## CS₂V₂ (#166)
r2SCAN+rVV10 results
colour CIELAB (L*): 74
colour CIELAB (a*): 0.00
colour CIELAB (b*): 7
colour CIELAB (C*): 7